Simulation summary

Crystal; Space group; System; Functional; Result
Al₂In₂OS₅ (100) surface; C2; 18.1 Å film; HSE06@PBE; ionization energy 6.3 eV
phenacite-type Ge₃N₄ (0001) surface; -; 4.6 Å film; PBE+D3(BJ); calculated band gap 0.4 eV